Simulation summary

Q: What does r2SCAN+rVV10 give for the reaction O-H* + O-TaCl4* → (O)2TaCl3* + HCl (later ligand exchange; following O-H* + TaCl5 → O-TaCl4* + HCl; the grafted Ta is bonded to one O of the surface; one surface proton has also moved) on amorphous Ta2O5 with 4.7 OH per nm² (1.27 nm² cell) (remark: this method missed its lab check on barriers; may be largely strain; one patch of a glass that a learned potential made)?
A: The E_act is 0.68 eV and the Ea,rev (from adsorbed products) is 0.20 eV.

Q: What does HSE06-D3(BJ)//r2SCAN+rVV10 give for the reaction SiH2Cl2(g) → SiH2Cl* + Cl* (dissociative adsorption) at two neighbouring rebonded atoms at a step's foot (bare Si and bare Si) on stepped Si(001)-(2×1) with rebonded SB steps, H-terminated except at the reaction site (4.73 nm² cell) (remark: r2SCAN+rVV10 missed its lab check on barriers; a lower path may exist)?
A: The activation barrier relative to the adsorbed state is 0.08 eV, the TS energy vs. separated reactants is -0.43 eV, the reverse activation energy is 2.32 eV and the Ea,overall (largest energy increase from any state to a later one) is 0.08 eV.

Task: estimate the rev-vdW-DF2//r2SCAN+rVV10 result for the etch step (*Ge)(*GeH)GeBr2 + HBr(g) → (*Ge)GeBr3 + *GeH2 (HBr breaking the Ge-Ge chain bond; once the site has reacted with 1 HBr) on Ge(110), with one H on each top Ge atom (1.36 nm² cell) (remark: r2SCAN+rVV10 missed its lab check on barriers; other bonds change too).
Answer: activation barrier relative to the adsorbed reactants 0.73 eV, ETS (relative to separated reactants) 0.48 eV, reverse activation energy 0.86 eV and overall activation barrier ΔE‡ (largest uphill difference between any state and a subsequent one) 0.73 eV

Task: estimate the HSE06-D3(BJ)//r2SCAN+rVV10 result for the reaction Al-N-H* + Si2Cl6 → Al-N-Si(SiCl3)Cl2* + HCl (next cycle's ligand exchange; following N-H* + AlMe3 → N-AlMe2* + CH4 and then N-AlMe2* + NH3 → N-AlMe(NH2)* + CH4 and then N-AlMe(NH2)* + NH3 → N-Al(NH2)2* + CH4; the grafted Al is bonded to one N and two NH2 of the surface; SiCl3 = trichlorosilyl) on (0001) face of β-Si3N4 bearing 6.0 NH2 and 6.0 NH per 100 Å² (1.50 nm² cell) (remark: r2SCAN+rVV10 missed its lab check on barriers; a higher saddle may lie on the way).
Answer: energy barrier relative to the adsorbed reactants 1.48 eV, energy of the transition state with respect to the infinitely separated reactants -0.39 eV and activation barrier for the reverse reaction, starting from the adsorbed products 1.23 eV

Q: What does r2SCAN+rVV10 give for the ligand transfer F* + In(CH3)3 → CH3* + InF(CH3)2, which hands CH3 to a top Hf atom (originally bonded to 6 F) on amorphous-state HfF4 (1.39 nm² cell) (remark: this method missed its lab check on barriers; no saddle was found; one site of one small amorphous model; the barrier from the intact adsorbed state is unknown)?
A: The Ea from the initial state of the path is 0.00 eV and the max_(i<j) (Ej − Ei) along the reaction path, including desorption is 2.37 eV.

Task: estimate the ωB97M-V//r2SCAN+rVV10 result for the etch step (*O)3Si(OH) + HF(g) + HF(g) → (*O)2SiF(OH) + *OH + HF(g) (HF breaking the Si-O back bond, with a second HF as the proton's relay) on amorphous SiO2 (4.1 OH/nm²) (at a site where one Si atom starts bonded to O at 1.59, O at 1.61, O at 1.64, O at 1.65 Å, 1.45 nm² cell) (remark: r2SCAN+rVV10 missed its lab check on barriers; a higher saddle may lie on the way; one patch of a glass that a learned potential made; one site of one small amorphous model; the saddle covers only part of the step; the surface is metastable, as it has a lower form).
Answer: activation barrier relative to the adsorbed state 1.30 eV

Q: What does ωB97M-V//r2SCAN+rVV10 give for the reaction Cl* + H* → HCl(g) (recombinative desorption) at two top atoms that face each other across a trough (In-Cl and Sb-H) on otherwise clean InSb(110) surface (1.80 nm² cell) (remark: r2SCAN+rVV10 missed its lab check on barriers)?
A: The E_act is 0.71 eV, the Ea,rev (from adsorbed products) is 0.32 eV and the ΔE‡_overall, largest rise from any state to a subsequent one, desorption step included is 0.80 eV.

Q: What does r2SCAN+rVV10 give for the ligand transfer F* + CCl4 → Cl* + CFCl3, which hands Cl to the added Zr atom (originally bonded to 6 F) on β-ZrF4(100) with one added ZrF4 unit (1.54 nm² cell) (remark: this method missed its lab check on barriers; the saddle may be that of another motion)?
A: The activation barrier relative to the adsorbed state is 0.52 eV, the ETS relative to the separated reactants is 0.08 eV, the reverse activation barrier relative to the adsorbed products is 0.35 eV and the max_(i<j) (Ej − Ei) along the reaction path, including desorption is 0.63 eV.

Q: What does r2SCAN+rVV10 give for the reaction Si2H6(g) → SiH3* + SiH3* (dissociative adsorption) at two atoms of one trimer (bare As and bare As) on bare InAs(111)B-(2×2) (1.92 nm² cell) (remark: this method missed its lab check on barriers)?
A: The activation barrier relative to the adsorbed state is 1.89 eV, the TS energy vs. separated reactants is 1.49 eV, the reverse activation energy is 2.04 eV and the Ea,overall (largest energy increase from any state to a later one) is 1.89 eV.

Q: What does r2SCAN+rVV10 give for the reaction AlCl2* → AlCl* + Cl* (decomposition of an adsorbed fragment; the group's Cl moves to a surface Si atom that is two bonds from its site, and its Al atom bonds to a surface Si atom that is bonded to its site) at the two atoms of one dimer (Si-AlCl2 and Si-Cl) on otherwise clean Si0.5Ge0.5(001)-(2×1) strained to the Si lattice constant (−2.0%) (2.36 nm² cell) (remark: this method missed its lab check on barriers; one random arrangement of the alloy; the surface rearranged as it relaxed)?
A: The E_act is 0.06 eV and the reverse activation energy is 0.00 eV.

Q: What does HSE06-D3(BJ)//r2SCAN+rVV10 give for the ligand transfer F* + AlCl(CH3)2 → CH3* + AlFCl(CH3), which hands CH3 to a top Al atom (originally bonded to 5 F) on α-AlF3(11-20) (1.39 nm² cell) (remark: r2SCAN+rVV10 missed its lab check on barriers; a higher saddle may lie on the way; a lower path may exist)?
A: The activation barrier relative to the adsorbed state is 0.48 eV, the ETS relative to the separated reactants is -1.77 eV and the reverse activation barrier relative to the adsorbed products is 0.61 eV.

Task: estimate the PBE0-D3(BJ) on r2SCAN+rVV10 geometries result for the reaction Hf-O + NH3 → Hf-NH2 + H-O of one molecule with one Hf-O bond in La2Hf2O7 with an amorphous structure (at one 2.02 Å bond picked as typical, with the attacked Hf bonded to 6 O, and the leaving O to 2 Hf and 1 La at angles of 104° and 138° to the bond) (remark: barely checked against measurements; a learned potential made the glass; other bonds change too; probably about 0.2 eV too low, to judge by coupled cluster on molecules; the search is unsure in glasses with a metal; includes the molecule's move from another atom, where it may react more easily; the attacked bond doesn't fully break).
Answer: energy barrier relative to the most stable pre-reaction complex at the bond 1.20 eV

Task: estimate the r2SCAN+rVV10 result for the reaction SbH3(g) → SbH2* + H* (dissociative adsorption; SbH2 goes to the Ga atom and H to the As atom) at two bonded surface atoms (bare Ga and bare As) on GaAs(110) clean surface (1.35 nm² cell) (remark: this method missed its lab check on barriers).
Answer: activation barrier relative to the adsorbed state 0.97 eV, TS energy vs. separated reactants 0.30 eV and reverse activation energy 0.70 eV

Task: estimate the HSE06-D3(BJ)//r2SCAN+rVV10 result for the reaction B(CH3)3(g) → B(CH3)2* + CH3* (dissociative adsorption) at two bonded surface atoms (bare C and bare C) on otherwise H-passivated C(110) diamond surface (1.07 nm² cell) (remark: r2SCAN+rVV10 missed its lab check on barriers; a higher saddle may lie on the way).
Answer: activation barrier relative to the adsorbed state 1.24 eV, TS energy vs. separated reactants 0.80 eV, reverse activation energy 1.70 eV and Ea,overall (largest energy increase from any state to a later one) 1.24 eV

Q: What does r2SCAN+rVV10 give for the etch step *ZnF + HF(g) → *ZnF-F + H (on 1 O), where F is shared with Zn and Zn (HF splitting its H-F bond) on fluorinated wurtzite ZnO(10-10), with 11.9 F per nm² (at a site with one Zn that starts bonded to O at 1.88, O at 1.93, O at 1.99 and F at 2.05 Å, 1.34 nm² cell) (remark: not checked against measurements; a higher saddle may lie on the way; the saddle covers only a later part of the step; the surface is metastable, as it has a lower form)?
A: The Ea from the start of the path is 0.05 eV, the ETS (relative to separated reactants) is -0.86 eV and the overall activation barrier ΔE‡ (largest uphill difference between any state and a subsequent one) is 0.05 eV.

Q: What does ωB97M-V//r2SCAN+rVV10 give for the ligand transfer F* + SiCl4 → Cl* + SiFCl3, which hands Cl to a top Zr atom (originally bonded to 5 F and 3 O; already with 2 Cl in place of as many F) on F-covered monoclinic ZrO2(-111), 18.0 F atoms/nm² (1.33 nm² cell) (remark: r2SCAN+rVV10 missed its lab check on barriers; a higher saddle may lie on the way; a lower path may exist; the saddle may be that of another motion; the starting surface has a lower form; the surface is metastable, as it has a lower form)?
A: The activation barrier relative to the adsorbed state is 1.62 eV, the ETS relative to the separated reactants is 1.09 eV, the reverse activation barrier relative to the adsorbed products is 1.24 eV and the max_(i<j) (Ej − Ei) along the reaction path, including desorption is 1.62 eV.